DFT results

MgZn2O3 [Cm], +2% uniaxial strain along [010], other dimensions held by DFT-PBE -> effective mass of electrons 0.22 m_e
ordered Mo0.5W0.5S0.5Se1.5 [#156], +3% uniaxial strain along [0001] by rev-vdW-DF2 (remark: doubtful) -> effective mass of electrons 0.61 m_e
ordered PbSe0.25Te0.75 [#160] by DFT-PBE -> effective mass of electrons 0.34 m_e
Na2La2Ti3O10 [#139] by DFT-PBEsol -> effective mass of electrons 0.58 m_e
Ge3Si3N8 [R3] by optB88-vdW -> effective mass of electrons 0.34 m_e
KScTi2O6 [#38] by DFT-PBEsol (remark: doubtful) -> effective mass of electrons 1.90 m_e
Al2SnO5 [Cmcm], -0.8% biaxial strain in the (001) plane by DFT-PBEsol -> effective mass of electrons 0.38 m_e
TiO2 [#152] by AM05 -> effective mass of electrons 1.15 m_e [measured: TiO2 (anatase, I41/amd): electron mass 1 m_e (approximate)]
Li4AsH [#88] by PBE+D3 -> effective mass of electrons 0.30 m_e
ordered Ga0.25Al0.75P0.75As0.25 [#160], -1.2% uniaxial strain along [0001] by DFT (LDA) -> effective mass of electrons 0.34 m_e
ordered SnZnS1.5Se0.5 [#156] by DFT-PBEsol -> effective mass of electrons 0.47 m_e
ordered BaZr0.5Ti0.5O3 [#38], +1% uniaxial strain along [100] by DFT (LDA) -> effective mass of electrons 0.72 m_e
Sc2GaAl3N6 [#8] by DFT-PBE -> effective mass of electrons 0.32 m_e
ordered K0.8Li0.2F [#166] by DFT-PBEsol -> effective mass of electrons 0.56 m_e
ordered Cd0.5Zn0.5SnO3 [#146], -2.4% biaxial strain in the (0001) plane by DFT-PBE -> effective mass of electrons 0.18 m_e
ordered In0.5Al0.5Se0.5Te0.5 [#156], +0.8% biaxial strain in the (0001) plane by rev-vdW-DF2 -> effective mass of electrons 0.11 m_e
SiWO5 [#107] by DFT (LDA) (remark: doubtful) -> effective mass of electrons 1.07 m_e
ordered Ge2.5Si0.5N4 [#82] by vdW-DF-cx -> effective mass of electrons 0.24 m_e
Pb2HfZrO6 [P4/mmm] by DFT-r2SCAN (remark: doubtful) -> effective mass of electrons 0.28 m_e
HfZrS4, sheet by DFT-PBE (remark: doubtful) -> effective mass of electrons 0.44 m_e
ordered Sn0.0625Ge0.0625Si0.875 [#111] by DFT-PBE -> effective mass of electrons 0.27 m_e
LaLuCO [R3m], +3% uniaxial strain along [0001], other dimensions held by DFT-PBEsol (remark: doubtful: the gap is so narrow that the bands may be inverted) -> effective mass of electrons 0.57 m_e
Ge2SiN4 [#9], at 4 GPa by DFT-PBE -> effective mass of electrons 0.32 m_e
Ga6AsSb5 [#8] by DFT-r2SCAN (remark: doubtful: the gap is so narrow that the bands may be inverted) -> effective mass of electrons 0.02 m_e
GeSi5 [#156] by GFN1-xTB (tight binding) -> effective mass of electrons 0.32 m_e
Ba2ScGaO4F2 [I4/mmm], -1% biaxial strain in the (110) plane by DFT (LDA) -> effective mass of electrons 0.49 m_e
ordered W0.5Mo0.5Se1.75Te0.25 [#156] by rev-vdW-DF2 (remark: doubtful) -> effective mass of electrons 0.62 m_e
Mg2PBr [#160], -1% biaxial strain in the (11-20) plane by DFT-PBE -> effective mass of electrons 0.19 m_e
LiI [#225] by DFT-r2SCAN -> effective mass of electrons 0.56 m_e
GeBi3SbTe7 [#156] by rev-vdW-DF2 -> effective mass of electrons 0.11 m_e
InAlO3 [#155] by DFT-PBE -> effective mass of electrons 0.25 m_e
GeSiO3 [#38] by DFT-r2SCAN -> effective mass of electrons 0.57 m_e